Formula	Case	Theory	Remark	Lower bound on the orders of magnitude by which uptake is faster on Pt(111) than on HfO2 at 150 °C	Lower bound on the orders of magnitude by which uptake is faster on Pt(111) than on HfO2 at 250 °C	Lower bound on the orders of magnitude by which uptake is faster on Pt(111) than on HfO2 at 350 °C	Upper estimate of log10 of the uptake rate on Pt(111) relative to HfO2 at 150 °C	Upper estimate of log10 of the uptake rate on Pt(111) relative to HfO2 at 250 °C	Upper estimate of log10 of the uptake rate on Pt(111) relative to HfO2 at 350 °C
pristine Pt(111) compared to a-HfO2 with a surface OH density of 6.7 per nm²	initial uptake of tetrakis(dimethylamido)hafnium after the inhibitor bis(dimethylamino)dimethylsilane (100 Pa; a full layer wherever it stays), 10 Pa precursor partial pressure	transition-state theory on rev-vdW-DF2//r²SCAN+rVV10 (no better than guessing on published processes)	this method missed its lab check on sticking probabilities; first steps on ideal surfaces, not a film's selectivity; one patch of a glass that a learned potential made; the limits are for a further step that takes 1 s or no time; this approach missed its lab check on selectivity; uptake on HfO2 is rough; uptake on Pt(111) may be too high	7.5	6.3	5.5	15.1	12.5	10.8